Computed values

| Crystal | Space group | Case | Method | Remark | Result |
|---|---|---|---|---|---|
| HBr adsorbed on the hydroxylated α-Al2O3 (0001) surface (15.3 bridging OH nm⁻²) | - | associative (non-dissociative) adsorption at 0.73 nm⁻² | r2SCAN+rVV10 | not checked against measurements; at best metastable, as a reacted form is lower in r2SCAN+rVV10 | ΔE_ads (negative means binding) -0.39 eV |
| ordered Hf0.5Zr0.5O2 | P21 | Ti atom occupying a Hf lattice site (Ti_Hf), ordered alloy | G₀W₀@r2SCAN + r2SCAN relaxation energies | less sure for a partly filled d or f shell; the host's gap may be too narrow; not converged with the cell's size; not checked against measurements | ε(-1/0) − E_v 3.94 eV |
| intermediate minimum on the potential energy surface for the gas-phase ligand exchange ScBr3 + AlH3 → ScHBr2 + AlH2Br | - | 2S+1 = 1, both reactant-side and product-side bonds present | ωB97X-D3(BJ) | - | Sc-Br bond length (bond that breaks during the reaction) 2.55 Å; Mayer bond order of the Sc–Br bond broken in the reaction 0.68; Al-H bond length (bond that breaks during the reaction) 1.69 Å; Mayer bond order of the Al–H bond broken in the reaction 0.48; Sc-H internuclear distance for the bond formed in going from reactants to products 1.94 Å; bond order (Mayer) of the Sc–H bond formed on going from reactants to products 0.48 |
| dissociation of adsorbed H2 into 2 adsorbed H atoms on Mo(111) | - | - | harmonic transition-state theory on RPBE//rev-vdW-DF2 | - | log10(k_f/s⁻¹) at 200 °C 12.6; log10(k_f/s⁻¹) at 300 °C 12.6; log10(k_f/s⁻¹) at 400 °C 12.7; log₁₀(k_−1/s⁻¹), reverse step, per site with θ = 1 for each reacting adsorbate, T = 300 °C 4.7; reactive sticking coefficient at 300 °C (log10) -1.8 |
| gas-phase dissociative ionization e⁻ + Sn(NEtMe) → Sn⁺ + NEtMe + 2 e⁻ | - | - | CCSD(T)//ωB97X-D3(BJ) | not checked against measurements | thermochemical threshold at 0 K 9.69 eV |
| asymmetric 22.6° grain boundary (13 -11 3)/(7 13 -9) (Σ13) in CsCl-type NiAl | - | - | r2SCAN + Landauer transport | this method missed its lab check on pure metals' clean boundaries | specific resistance 0.650 fΩ m²; ⟨R⟩ for electrons impinging from the (13 -11 3) grain 40.1 %; ⟨R⟩ for electrons impinging from the (7 13 -9) grain 41.1 %; areal Landauer conductance 0.6248 ×10¹⁵ S/m² |
| AlMe2Cl adsorbed on amorphous Si3N4 with 4.3 NH2 and 4.3 NH per nm² | - | associative (non-dissociative) adsorption at 0.86 nm⁻² | r2SCAN+rVV10 | one small patch, and a learned potential made the glass; the surface is metastable, as it has a lower form | Bader net charge on the adsorbed molecule or its fragments -0.01 e; adsorption-induced vacuum level shift 1.11 eV |
| InGaZnO4 | P2/m | N-N pair (N_O–N_O), Ga and Zn ordered in rows, charge +3, spin 1/2, on the O site with 2 Ga and 2 Zn at a mean 1.99 Å and the O site with 1 Ga and 3 In at a mean 2.15 Å, about Cs symmetry, nucleus: N with 1 N at 1.18 Å and 1 In at 2.35 Å, part of the defect and with the most spin | DFT-HSE06 | - | a_iso(¹⁴N) 10.7 MHz; ¹⁴N anisotropic hyperfine constant b (A∥ = a + 2b) 27.5 MHz; e²Qq/h (¹⁴N) 5.02 MHz; EFG asymmetry parameter η 0.15; integrated spin magnetization in the atom's Voronoi volume 0.505 electrons; s-projected spin magnetization within the atom's PAW sphere 0.009 electrons |
| HfO2 | Pca21 | F atom occupying an O lattice site (F_O), charge 0, spin 1/2, on the O site with 3 Hf at a mean 2.10 Å, about C1 symmetry, nucleus: O with 3 Hf at 2.03 to 2.17 Å, 2.17 Å from the atom with the most spin | DFT-HSE06 | this charge is never the stable one; the electron may be partly the host's own | isotropic hyperfine parameter a for ¹⁷O -13.7 MHz; anisotropic part b of the ¹⁷O hyperfine interaction (A∥ = a_iso + 2b) -5.43 MHz; quadrupolar coupling constant χ of oxygen-17 2.00 MHz; EFG asymmetry parameter η 0.39; integrated spin magnetization in the atom's Voronoi volume 0.071 electrons; s-projected spin magnetization within the atom's PAW sphere 0.002 electrons |
| cation-anion co-doped m-HfO2 (P21/c), La on 3.12% of cation sites, F on 1.56% of anion sites | - | fully relaxed Hf31LaO63F supercell, one special quasi-random structure | DFT (LDA) | not checked against measurements | energy relative to the polar orthorhombic Pca2_1 phase -40.5 meV per formula unit |
| gaseous GaEtCl2 | - | - | PBE0-D3(BJ) | - | interatomic distance between the central gallium atom and the carbon atom of the ligand 1.943 Å; interatomic distance between the central gallium atom and the chlorine atom of the ligand 2.134 Å; intrinsic atomic orbital charge on the central Ga 0.85 e; Bader partial charge on the Ga centre 1.46 e |
| one Al atom on unsupported monolayer h-BN with one missing N atom | - | - | rev-vdW-DF2 on r2SCAN+rVV10 geometries | the same calculation in r2SCAN+rVV10 missed its lab check | E_bind at the most favourable binding site, free-atom reference, positive when bound 2.28 eV; saddle-point energy for permeation relative to the free atom 0.36 eV; ΔE at the most stable site, relative to an adatom on the defect-free sheet -1.96 eV; energy at the top of the pass-through path measured from the adatom state on the pristine monolayer 0.68 eV |
| fluorinated β-Ga2O3(010) with 11.6 F/nm² | - | reaction Ga* + 3 F* + 3 C2H6(g) → Ga vacancy + Ga(C2H5)3(g) + 3 HF(g) at a top Ga atom (originally bonded to 3 F and 2 O), 1.37 nm² supercell | ωB97M-V//r2SCAN+rVV10 | r2SCAN+rVV10 missed its lab check on which materials etch; the surface is metastable, as it has a lower form | overall reaction energy, normalized per atom removed 7.90 eV |
| gaseous Ru(allyl)2 | - | - | PBE0-D3(BJ) | a ground state's spin is unsure | μ 0.29 D; E_HOMO -5.51 eV; calculated energy difference between the LUMO and the HOMO 4.23 eV; vibrational zero-point energy 368.6 kJ mol⁻¹; standard molar entropy at 298 K 364 J/(mol K); strongest IR band position (harmonic) 482 cm-1 |
| Hg3NbF6 | P-31m | r2SCAN-relaxed structure | LAK + Boltzmann transport with a constant relaxation time | the same calculation in r2SCAN missed its lab check on Hall coefficients for a constant mean free path; without dispersion, so weakly bound layers or chains may lie too far apart; the mean Hall coefficient's sign depends on the scattering that is assumed; may not be converged; so anisotropic that a polycrystal's value can lie far from the mean; numerically unsure, as it hardly conducts in one direction | weak-field ordinary Hall coefficient at 295 K with the magnetic field along the a axis -4.08 ×10⁻¹⁰ m³/C; ordinary part of the weak-field Hall coefficient at 295 K for H//c (R_H < 0 if electron-like) -2.13 ×10⁻¹⁰ m³/C; 295 K ordinary Hall coeff. (low field, avg. over directions, − for electrons, + for holes) -3.43 ×10⁻¹⁰ m³/C |
| bare Ru(0001) | - | reaction [C5H14NSi]* + Ru(EtCp)2 → EtCp* + [C5H14NSi]Ru(EtCp)* (Ru(EtCp)2 = bis(ethylcyclopentadienyl)ruthenium) at a full inhibitor layer of (dimethylamino)trimethylsilane (bound by SiMe3(NMe2) → SiC5H14N* + ½ H2; 1.9 per nm²), 1.57 nm² cell, gas at 10 Pa | transition-state theory on r2SCAN+rVV10 | not checked against measurements; from a constrained structure, not a true saddle; with estimated vibrations | log10 of the prefactor of the reaction from the adsorbed state in s⁻¹ at 250 °C 12.7; log10(k/s⁻¹) from the adsorbed state at 250 °C -33.6 |
| Rh(111) with an adatom | - | reaction RhCl2(CO)* + CO(g) → RhCl2(CO)2* at the added Rh atom (originally bonded to 3 Rh), 1.55 nm² cell | r2SCAN+rVV10 | not checked against measurements; a state may be metastable; its electronic state is in doubt; r2SCAN+rVV10's magnetism here may be an artefact | energy change on ligand uptake -2.49 eV |
| an isolated pair of neutral Lu and Pt atoms | - | lowest electronic state found, relative to the separate atoms | scalar-relativistic Hartree-Fock | not checked against measurements | E_int at R = 1 Å 278.4 eV |
| α-quartz SiO2 | P3221 | Al atom occupying a Si lattice site (Al_Si), charge 0, spin 1/2, about C1 symmetry, nucleus: O with 1 Si at 1.59 Å and 1 Al at 1.69 Å, 2.76 Å from the atom with the most spin | r2SCAN on HSE06 geometries | HSE06, which gave the structure, may spread the hole too far; in a test radical the isotropic part was over 25% off the all-electron value | isotropic hyperfine parameter a for ¹⁷O -7.87 MHz; anisotropic part b of the ¹⁷O hyperfine interaction (A∥ = a_iso + 2b) -13.7 MHz |
| diffusion of the Al vacancy along the Σ11 (113)[1-10] symmetric tilt grain boundary in L12 Al3Sc | - | - | DFT-PBEsol | not checked against measurements | barrier height for diffusive migration along [1-10] 0.64 eV; barrier height for diffusive migration along [33-2] 1.12 eV; minimum migration barrier over directions, relative to the bulk value -0.35 eV; migration barrier in the easiest direction minus the bulk's, plus the segregation energy -0.31 eV |
| Si(100)-(2×1), with one H on each dimer atom, after adsorbing 2.5 HF per nm² | - | 1.18 nm² cell | HSE06//r2SCAN+rVV10 | a rebuilt layer, which a real surface needn't reach; r2SCAN+rVV10 missed its lab check on level shifts | change in vacuum level on surface modification, aligned to the potential in the slab interior 0.35 eV |
| Si-Si scission by OH⁻(aq) (Si model cluster: SiH2(OH)-SiH2OH) | - | 1 M etchant, 3 more waters treated explicitly, associative channel | ωB97M-V/C-PCM//B3LYP-D4 | this method missed its lab check; the change with temperature is unreliable | log10 k (Eyring, per bond, k in s⁻¹, 80 °C, 1 M etchant) 6.8 |
| MoSCl3 → MoCl3 + S (gas phase) | - | - | ωB97M-V//ωB97X-D3(BJ) | not checked against measurements; unsure, as CCSD(T) disagrees | bond strength (BDE, 0 K) 3.76 eV |
| amorphous indium gallium zinc oxide with an atomic ratio of In:Ga:Zn = 4:2:3 | - | Ga atom (with a share of the trapped electrons; neighbours O at 1.85, 1.90 and 1.95 Å; nearest metal In at 2.61 Å; 2.29 Å from the defect) at interstitial H (charge -1; as a hydroxyl; nearest metals Zn at 2.3 Å, Ga at 2.3 Å, Zn at 2.6 Å, Zn at 2.7 Å and In at 2.7 Å) | LAK on r2SCAN geometries | such values missed their lab check; a learned potential made the glass; metals trap two of the electrons, and in HSE06 such forms are almost never as stable as charge +1; the sign means little, as η is near 1 | ⁷¹Ga quadrupolar coupling constant C_Q -21.0 MHz; EFG asymmetry parameter η 0.88 |